First-principles data

Task: estimate the DD-PBE0 on HSE06 geometries result for a substitutional vanadium impurity at the Si site in zinc-blende silicon carbide (3C polytype, charge -1, spin 1, about Td symmetry, nucleus: Si with 4 C at 1.85 to 1.90 Å, 3.09 Å from the atom with the most spin, mean of 12 alike).
Answer: atomic spin population (Voronoi partitioning) 0.010 electrons

Task: estimate the PBEsol on HSE06 geometries result for the Ti–Ca complex (TiHf–CaHf) in baddeleyite-type hafnium oxide (charge -1, spin 1/2, about C1 symmetry, nucleus: Hf with 7 O at 1.98 to 2.30 Å, 2.18 Å from the atom with the most spin) (remark: this charge is never the stable one).
Answer: atomic spin population (Voronoi partitioning) -0.010 electrons

Q: What does PBEsol on HSE06 geometries give for Sc on Hf's site next to interstitial H in HfZrO4 [Pc] (polar orthorhombic phase, Hf and Zr in alternate (001) planes, charge -1, spin 1/2, about C1 symmetry, nucleus: Zr with 7 O at 2.05 to 2.25 Å, 3.54 Å from the atom with the most spin) (remark: this charge is never the stable one)?
A: The atomic spin population (Voronoi partitioning) is 0.025 electrons.

Task: estimate the DD-PBE0 on HSE06 geometries result for the Te–Ga complex (TeSi–GaSi) in diamond cubic silicon [#227] (charge 0, spin 1/2, about C3v symmetry, nucleus: Si with 4 Si at 2.36 Å, 4.48 Å from the atom with the most spin, mean of 3 alike, the higher in isotropic coupling's size of 2 such) (remark: the cell is far too small for this state; sensitive to the k-mesh).
Answer: atomic spin population (Voronoi partitioning) 0.003 electrons